First-principles data

amorphous InGaZnO4 with 6.9 OH groups/nm², O atom (bonded to O, and to Ga of the surface) of intact adsorbed O3, at a coverage of 0.86/nm² by PBEsol ΔSCF on r2SCAN+rVV10 geometries (remark: not checked against measurements; one small patch, and a learned potential made the glass; the surface is metastable, as it has a lower form; a bond of the surface opens) → O 1s XPS chemical shift referenced to the O-bonded O atom of gas-phase O3 -5.21 eV